With PBEsol on HSE06 geometries, we obtain for the Al-vacancy pair (AlHf–VO) in ferroelectric orthorhombic HfO2 (charge 0, spin 1/2, on the O site with 4 Hf at a mean 2.18 Å, about C1 symmetry, nucleus: Hf with 7 O at 2.06 to 2.25 Å, 3.75 Å from the atom with the most spin) (remark: hardly checked against measurements for such a metal; the electron may be partly the host's own; the orbital term is left out, and may be large; the isotropic part lacks core polarization) a ¹⁷⁷Hf isotropic hyperfine parameter a_iso of 16.0 MHz and a ¹⁷⁷Hf anisotropic hyperfine parameter b (A∥ = a + 2b) of 0.61 MHz.